## MnCoPdAu6 (space group Cm, monoclinic)
PBEsol+DMFT results
largest paramagnetic-state d-shell local moment at long times: 4.015 Bohr magnetons
max. d-shell μ_inst: 4.092 Bohr magnetons

## ZrW2TiC4 (space group C2/m, monoclinic)
SevenNet-0 (machine-learned potential) results
atomic volume: 11 A^3/atom

## Zr2SnB (space group R-3m, rhombohedral)
r²SCAN+rVV10 results
atomic volume: 19 A^3/atom

## La4NbSe2S (space group Fmmm)
SevenNet-l3i5 (machine-learned potential) results
ΔHf: -1.2 eV atom⁻¹